Q: What does DFT-r2SCAN give for MoBiO4 (P-1)?
A: The bulk modulus is 45 GPa.